First-principles data

Q: What does B1WC give for Ba$_{3}$ZnSe$_{4}$ (R$\bar{3}$c, #167) (under uniaxial strain of +1.6% in the [0001] direction)?
A: The lowest photon energy hν with α ≥ 10 μm⁻¹ is 3.526 eV, the spectral reflectance at 589 nm is 16.47 %, the refractive index at a wavelength of 589 nm is 2.366, the extinction coefficient at 589 nm is 0.000, the refractive index at a wavelength of 193 nm is 2.326 and the extinction coefficient at 193 nm is 1.853.

Q: What does DFT (PBEsol) give for LaYTa2O8 (P2)?
A: The median energy of optical excitations is 8.347 eV.

Task: estimate the vdW-DF-C09 result for anatase (TiO$_{2}$).
Answer: relative energy vs. the Pbcn polymorph 27.33 meV atom⁻¹

Q: What does HSE06 hybrid DFT give for NiAs-type MgTe (P6$_{3}$/mmc, #194) (under uniaxial strain of +0.5% in the [1$\bar{1}$00] direction)?
A: The conduction-band effective mass is 0.27 m₀.